When B on C's site in 4H-SiC (space group P63mc) (on the 2a site with 4 Si neighbours at a mean 1.89 Å) is calculated with DFT-r2SCAN, the unpaired-spin count for q = 0 is 1, the unpaired-spin count for q = -1 is 0.0 and the B local moment for q = 0 (PAW sphere) is 0.16 μ_B.
We ran DFT-r2SCAN on Tiᵢ in aluminum nitride (remark: the spin is unsure; a lower state may be missing) and found that its unpaired-spin count for q = +4 is 0.0, its unpaired-spin count for q = +3 is 1, its unpaired-spin count for q = +2 is 2, its unpaired-spin count for q = +1 is 3, its unpaired-spin count for q = 0 is 2 and its Ti local moment for q = +3 (PAW sphere) is 0.80 μ_B.
When Sn_{B} in hexagonal boron nitride is calculated with r2SCAN+rVV10, the unpaired-spin count for q = +1 is 0.0, the unpaired-spin count for q = 0 is 1, the unpaired-spin count for q = -1 is 0.0 and the Sn local moment for q = 0 (PAW sphere) is 0.35 μ_B.
When interstitial Zn in hexagonal La2O3 (space group P-3m1) is calculated with DFT-r2SCAN (remark: the spin is unsure; a lower state may be missing), the unpaired-spin count for q = +2 is 0.0, the unpaired-spin count for q = 0 is 0.0, the unpaired-spin count for q = -3 is 1, the unpaired-spin count for q = -4 is 0.0 and the Zn local moment for q = -3 (PAW sphere) is 0.11 μ_B.
When La_{Hf} in ordered Hf₀.₅Zr₀.₅O₂ (space group Cmmm) is calculated with DFT-r2SCAN, the unpaired-spin count for q = 0 is 1 and the unpaired-spin count for q = -1 is 0.0.
We ran r2SCAN+rVV10 on Feᵢ in 2H-tungsten diselenide (space group P6₃/mmc) (remark: a lower state may be missing) and found that its unpaired-spin count for q = +1 is 3, its unpaired-spin count for q = 0 is 2, its unpaired-spin count for q = -1 is 1, its Fe local moment for q = +1 (PAW sphere) is 2.53 μ_B, its Fe local moment for q = 0 (PAW sphere) is 1.96 μ_B and its Fe local moment for q = -1 (PAW sphere) is 1.70 μ_B.
We ran DFT-r2SCAN on W_{Ta} in orthorhombic tantalum(V) nitride (8f Wyckoff site, 6 N neighbours, mean distance 2.09 Å) and found that its unpaired-spin count for q = +1 is 0.0, its unpaired-spin count for q = 0 is 1 and its W local moment for q = 0 (PAW sphere) is 0.49 μ_B.
When Na on Zn's site in ZnInGaO4 (space group R3m) is calculated with DFT-r2SCAN, the unpaired-spin count for q = 0 is 1 and the unpaired-spin count for q = -1 is 0.0.
We ran DFT-r2SCAN on Asᵢ in β-silicon nitride (space group P6₃/m) (remark: the spin is unsure; a lower state may be missing) and found that its unpaired-spin count for q = +3 is 0.0, its unpaired-spin count for q = +2 is 1, its unpaired-spin count for q = +1 is 0.0, its unpaired-spin count for q = 0 is 1, its unpaired-spin count for q = -1 is 0.0 and its unpaired-spin count for q = -3 is 0.0.
We ran DFT-r2SCAN on Asᵢ in zinc blende cadmium sulfide (space group F-43m) (remark: the spin is unsure; a lower state may be missing) and found that its unpaired-spin count for q = +2 is 1, its unpaired-spin count for q = +1 is 0.0, its unpaired-spin count for q = 0 is 1, its As local moment for q = +2 (PAW sphere) is 0.28 μ_B and its As local moment for q = 0 (PAW sphere) is 0.28 μ_B.
We ran DFT-r2SCAN on Ag on Hf's site in monoclinic HfO2 (space group P21/c) (remark: the spin is unsure) and found that its unpaired-spin count for q = +1 is 0.0, its unpaired-spin count for q = 0 is 1, its unpaired-spin count for q = -1 is 0.0, its unpaired-spin count for q = -2 is 1, its unpaired-spin count for q = -3 is 0.0 and its Ag local moment for q = 0 (PAW sphere) is 0.31 μ_B.
When Crᵢ in aluminum antimonide is calculated with r2SCAN+rVV10 (remark: a lower state may be missing; the guest may have taken a host atom's site), the unpaired-spin count for q = -1 is 5 and the Cr local moment for q = -1 (PAW sphere) is 3.49 μ_B.
We ran DFT-r2SCAN on Si on P's site in zinc-blende BP (space group F-43m) and found that its unpaired-spin count for q = 0 is 1, its unpaired-spin count for q = -1 is 0.0 and its Si local moment for q = 0 (PAW sphere) is 0.04 μ_B.
We ran DFT-r2SCAN on Cu_{Ge} in ordered Ge₀.₂₅Si₀.₇₅ (space group P-4m2) (ordered alloy) (remark: the spin is unsure) and found that its unpaired-spin count for q = 0 is 1, its unpaired-spin count for q = -1 is 0.0, its unpaired-spin count for q = -2 is 1, its Cu local moment for q = 0 (PAW sphere) is 0.13 μ_B and its Cu local moment for q = -2 (PAW sphere) is 0.13 μ_B.
We ran r2SCAN+rVV10 on Ba_{In} in indium arsenide and found that its unpaired-spin count for q = +1 is 0.0, its unpaired-spin count for q = 0 is 1 and its Ba local moment for q = 0 (PAW sphere) is 0.03 μ_B.
When W_{Zn} in zinc selenide is calculated with DFT-r2SCAN (remark: the spin is unsure), the unpaired-spin count for q = +2 is 2 and the W local moment for q = +2 (PAW sphere) is 1.61 μ_B.
When interstitial Al in ZrO2 (space group P42/nmc) is calculated with DFT-r2SCAN (remark: a lower state may be missing), the unpaired-spin count for q = +3 is 0.0, the unpaired-spin count for q = +2 is 1 and the unpaired-spin count for q = +1 is 0.0.
When Coᵢ in wurtzite beryllium oxide is calculated with DFT-r2SCAN (remark: a lower state may be missing), the unpaired-spin count for q = +3 is 0.0, the unpaired-spin count for q = +1 is 2, the unpaired-spin count for q = 0 is 1, the unpaired-spin count for q = -1 is 0.0, the unpaired-spin count for q = -2 is 1 and the unpaired-spin count for q = -3 is 0.0.
When Wᵢ in alpha-aluminum fluoride (space group R-3c) is calculated with DFT-r2SCAN (remark: the spin is unsure; a lower state may be missing), the unpaired-spin count for q = -1 is 1 and the unpaired-spin count for q = -2 is 2.
When B_{O} in zircon-type hafnium silicate is calculated with DFT-r2SCAN (remark: the spin is unsure), the unpaired-spin count for q = -2 is 1, the unpaired-spin count for q = -3 is 0.0, the B local moment for q = +2 (PAW sphere) is 0.28 μ_B, the B local moment for q = 0 (PAW sphere) is 0.33 μ_B, the B local moment for q = -1 (PAW sphere) is 0.60 μ_B and the B local moment for q = -2 (PAW sphere) is 0.29 μ_B.
When Cuᵢ in YAG (YAG) (space group Ia-3d) is calculated with DFT-r2SCAN (remark: the spin is unsure; a lower state may be missing), the unpaired-spin count for q = +2 is 1, the unpaired-spin count for q = +1 is 0.0, the unpaired-spin count for q = 0 is 1 and the Cu local moment for q = +2 (PAW sphere) is 0.61 μ_B.
We ran r2SCAN+rVV10 on Fe_{In} in ordered In₀.₇₅Al₀.₂₅As (space group P-43m) (ordered alloy) and found that its unpaired-spin count for q = 0 is 5, its unpaired-spin count for q = -1 is 4, its Fe local moment for q = 0 (PAW sphere) is 3.60 μ_B and its Fe local moment for q = -1 (PAW sphere) is 3.29 μ_B.
We ran DFT-r2SCAN on Y on Si's site in diamond cubic Si (space group Fd-3m) and found that its unpaired-spin count for q = +1 is 0.0, its unpaired-spin count for q = 0 is 1, its unpaired-spin count for q = -1 is 0.0 and its Y local moment for q = 0 (PAW sphere) is 0.08 μ_B.
We ran DFT-r2SCAN on Li_{Si} in quartz (silica) (space group P3₂21) and found that its unpaired-spin count for q = -3 is 0.0.